## InK2RbCl4 (P2/m, no. 10)
r2SCAN meta-GGA results
lowest q = 0 optical phonon frequency ν_opt (minus sign if imaginary): 23.63 cm⁻¹
one-third of the trace of the high-frequency dielectric tensor: 2.731
isotropically averaged refractive index n(λ → ∞): 1.653

## MgBaGe (Pnma, no. 62)
SevenNet-0 (machine-learned potential) results
lowest q = 0 optical phonon frequency ν_opt (minus sign if imaginary): 38.88 cm⁻¹

## reidite (ZrSiO4), +2.4% isotropic strain within the (001) plane
HSE06 hybrid DFT results
lowest q = 0 optical phonon frequency ν_opt (minus sign if imaginary): 196.4 cm⁻¹

## Nb3Al2 (P4/mbm)
DFT (PBEsol) results
lowest q = 0 optical phonon frequency ν_opt (minus sign if imaginary): 101.2 cm⁻¹

## Au3Cu (Pm-3m), -1% biaxial strain in the (110) plane
HSE06 hybrid DFT results
lowest q = 0 optical phonon frequency ν_opt (minus sign if imaginary): 82.55 cm⁻¹

## Nb2Ta3VC3 (P3m1, no. 156)
PET-OMat-S (machine-learned potential) results
lowest q = 0 optical phonon frequency ν_opt (minus sign if imaginary): 44.39 cm⁻¹

## Pd2LaMgLi (I-4m2, no. 119), +1.6% strain along the [100] axis, no transverse cell relaxation
DFT (PBEsol) results
lowest q = 0 optical phonon frequency ν_opt (minus sign if imaginary): 78.42 cm⁻¹

## SnCu2S3 (Imm2, no. 44), 3 GPa
PET-OMAD-S (machine-learned potential) results
lowest q = 0 optical phonon frequency ν_opt (minus sign if imaginary): 56.54 cm⁻¹

## Ni2B (I4/mcm)
HSE06 hybrid DFT results
lowest q = 0 optical phonon frequency ν_opt (minus sign if imaginary): 136.4 cm⁻¹

## GaBNAs (P-6m2)
rev-vdW-DF2 results
lowest q = 0 optical phonon frequency ν_opt (minus sign if imaginary): 29.72 cm⁻¹

## ZnMnNiSr (R3m, no. 160)
DFT (PBEsol) results
lowest q = 0 optical phonon frequency ν_opt (minus sign if imaginary): 57.97 cm⁻¹

## W2NbCN2 (Amm2, no. 38)
PET-OMAD-S (machine-learned potential) results
lowest q = 0 optical phonon frequency ν_opt (minus sign if imaginary): 124.9 cm⁻¹

## L12 Co3Ta
r2SCAN meta-GGA results
lowest q = 0 optical phonon frequency ν_opt (minus sign if imaginary): 176.9 cm⁻¹

## NbVAu2 (P4/mmm), +1.5% biaxial strain in the (110) plane, other dimensions held
HSE06 hybrid DFT results
lowest q = 0 optical phonon frequency ν_opt (minus sign if imaginary): 62.59 cm⁻¹

## Cu2RaCl6 (Immm, no. 71), in the RaAg2Cl6 lattice
r2SCAN meta-GGA results
lowest q = 0 optical phonon frequency ν_opt (minus sign if imaginary): -59.90 cm⁻¹

## NaRbH2Cl4 (I422, no. 97)
SevenNet-0 (machine-learned potential) results
lowest q = 0 optical phonon frequency ν_opt (minus sign if imaginary): -774.4 cm⁻¹

## Ni2Te (Cmcm), +1.5% biaxial strain in the (010) plane
rVV10 results
lowest q = 0 optical phonon frequency ν_opt (minus sign if imaginary): 72.56 cm⁻¹

## Al2In2NP3 (Amm2, no. 38), (001) in-plane biaxial strain of -4.5%, no out-of-plane cell relaxation
r2SCAN meta-GGA results
lowest q = 0 optical phonon frequency ν_opt (minus sign if imaginary): 36.09 cm⁻¹

## TiTaW2 (Pmmm)
SevenNet-l3i5 (machine-learned potential) results
lowest q = 0 optical phonon frequency ν_opt (minus sign if imaginary): 99.22 cm⁻¹

## ZnRhMg (Amm2, no. 38), +3% isotropic strain within the (100) plane
DFT (PBEsol) results
lowest q = 0 optical phonon frequency ν_opt (minus sign if imaginary): 87.56 cm⁻¹

## TlCo3Mn2 (Cmmm, no. 65), in the Mn2Co3Al lattice
DFT (PBEsol) results
lowest q = 0 optical phonon frequency ν_opt (minus sign if imaginary): 91.54 cm⁻¹

## L12 Pt3Co
DFT (PBEsol) results
lowest q = 0 optical phonon frequency ν_opt (minus sign if imaginary): 120.3 cm⁻¹

## Ba2HFI2 (P-4m2, no. 115)
optB88-vdW results
lowest q = 0 optical phonon frequency ν_opt (minus sign if imaginary): 67.29 cm⁻¹

## Al6P5As (P-4m2, no. 115), uniaxially strained by +0.8% along [001]
r2SCAN meta-GGA results
lowest q = 0 optical phonon frequency ν_opt (minus sign if imaginary): 83.14 cm⁻¹
directionally averaged lattice thermal conductivity κ_L at 300 K: 55.75 W m⁻¹ K⁻¹
κ_lat ⊥ c at 300 K: 65.12 W m⁻¹ K⁻¹
κ_L along the c axis at 300 K: 37.02 W m⁻¹ K⁻¹
κ_l,avg (300 K, no isotope scattering): 55.75 W m⁻¹ K⁻¹